DFT results

[GGA-PBE] ordered W₀.₅Mo₀.₅N (112̄0) [P3m1], 5.8-Å-thick slab: WF = 3.91 eV
[r2SCAN+rVV10] Bi₃SbS₂Te₄ [Cm]: mean atomic volume = 31.4 Å³ per atom
[revPBE] In2GaTe2Se [P3m1], (11-20) surface, 4.2 Å film (remark: doubtful: it includes the strain energy of another functional's geometry): surface energy per unit area = 0.01 J m⁻²
[MACE-MPA-0 (machine-learned potential)] zinc-blende cadmium(II) sulfide (110), 8.4-Å-thick slab: surface energy per unit area = 0.32 J m⁻²